Calculated properties

[scalar-relativistic r²SCAN] an isolated pair of neutral Mg and Xe atoms, lowest electronic state found, relative to the separate atoms (remark: not checked against measurements): interatomic potential at 0.5 Å = 1234.5 eV, interatomic potential at 0.6 Å = 735.5 eV, interatomic potential at 0.7 Å = 456.9 eV, interatomic potential at 0.8 Å = 284.9 eV, interatomic potential at 0.9 Å = 182.4 eV, interatomic potential at 1 Å = 121.7 eV
[optB88-vdW//rev-vdW-DF2] splitting of CH₂CH* into co-products CH₂* and CH* on the (110) face of molybdenum (remark: not checked against measurements): ΔE_rxn (species adsorbed separately) = -0.38 eV
[r²SCAN ΔSCF on r²SCAN+rVV10 geometries] CH₃-functionalized a-SiO₂ with 4.1 Si-CH₃ sites per nm², C atom (in C3H6O2; bonded to 2 O and C, and to C of the surface) of reacted EtCOOH (turned into C4H9O2 (with CH3 from the slab, on Si)), adsorbed at a surface density of 0.69 × 10¹⁴ per cm² (remark: its lab check passed, but had no case like this; one small patch, and a learned potential made the glass; other products may be lower): C 1s binding energy (referenced to the vacuum level of the adsorbate-free surface, calibrated to one measured line) = 293.07 eV
[ωB97M-V//ωB97X-D3(BJ)] gas-phase ion-pair formation e⁻ + Sn(nBu)Cl2 → SnCl2⁻ + nBu⁺ (rearranged) + e⁻ (remark: not checked against measurements): thermochemical threshold Eth(0 K) = 6.26 eV
[ωB97M-V//ωB97X-D3(BJ)] gas-phase fragmentation [TiOI₂]⁺ (rearranged structure) → [TiOI]⁺ + I (remark: not checked against measurements; includes a large, rough spin-orbit shift): dissociation energy at 0 K = 1.48 eV
[r2SCAN] regular Si-N bond near the interface of nitrided SiO2 on the polar faces of 4H-SiC, 0.3 Å into the amorphous SiO2 from interface 1, the Si face, (0001), of 4H-SiC against nitrided SiO2, total charge 0, reaction: Si-N + H2 → Si-H + H-N (remark: one path at one site in one model; not checked against measurements): energy change of the reaction (products minus reactants) = 0.75 eV
[rev-vdW-DF2] formation of Ta(NH)* and HCl* from Ta(NH)Cl* and H* on the nitrogen-terminated (101̄1) facet of ε-TaN (remark: this method missed its lab check; freeing the products takes more than this barrier; probably too high; only an estimate, as no saddle converged; a reactant or product has no intact minimum): Ea relative to separately adsorbed reactants = 3.05 eV
[harmonic transition-state theory on rev-vdW-DF2] fragmentation of adsorbed SiF₂N(CH₃)₂ into N(CH₃)₂ and SiF₂ adspecies on Si-terminated NbSi₂(101̄2) (remark: this method missed its lab check on barriers): lg(k_fwd/s⁻¹) at 200 °C = 3.4, lg(k_fwd/s⁻¹) at 300 °C = 5.2, lg(k_fwd/s⁻¹) at 400 °C = 6.5, log10 of the reverse rate constant in s⁻¹ at 300 °C, per site at unit coverages = 7.5
[PBEsol on r²SCAN+rVV10 geometries] freestanding (112)-oriented tetragonal ZrO₂ (P42/nmc) thin film with a thickness of 8 cation layers, top and bottom surfaces each with 1 H₂O added per 37 Å², Miller indices of the 3.6 × 3.6 × 5.2 Å cell (remark: not checked against measurements): energy of the uncleaved crystal above the bulk monoclinic phase (space group P21/c) = 78.7 meV per cation
[r2SCAN] a-InGaZnO₄ (cooling rate 270 K/ps), Zn atom (bonded to 5 O; 2.17 Å from the defect) at an O vacancy (charge +2; the missing O was bonded to 3 In and 1 Zn; nearest metals In at 1.8 Å, Zn at 2.2 Å, In at 2.4 Å, In at 2.6 Å and Zn at 3.3 Å) (remark: such values missed their lab check; a learned potential made the glass; includes a lasting rearrangement of the glass): C_Q (e²qQ/h) of ⁶⁷Zn = 18.9 MHz, electric field gradient asymmetry parameter = 0.51
[transition-state theory on rev-vdW-DF2//r²SCAN+rVV10] amorphous Si3N4 with 4.3 NH2 and 4.3 NH per nm², RuO4 adsorbed on a full inhibitor layer of acetylacetone (enol) (bound by Hacac + NH2* → C5H7O2* + NH3; 3.4 per nm²), less one molecule per cell,, 1.16 nm² cell (remark: not checked against measurements; one patch of a glass that a learned potential made; the slab has a lower form; with estimated vibrations): activation energy for molecular desorption from the Arrhenius equation at 250 °C = 0.37 eV, log10 of the rate coefficient for molecular desorption in s⁻¹ at 150 °C = 11.0, log10 of the rate coefficient for molecular desorption in s⁻¹ at 250 °C = 11.9, log10 of the rate coefficient for molecular desorption in s⁻¹ at 350 °C = 12.4
[DD-RSH-CAM] α-aluminium oxide, molybdenum-for-aluminum substitution (remark: a further charge may be stable): most positive stable charge = 3 e